PdAu (Pmma), neutral Pd vacancy, 32-atom cell by r2SCAN => average nearest-neighbor outward relaxation at the defect site -0.036 Å, largest displacement of a host atom 0.077 Å
Co2NiGa3(110) surface (P4/mmm), 7.9 Å slab by PBEsol+DMFT => calculated band gap E_g 0.0 eV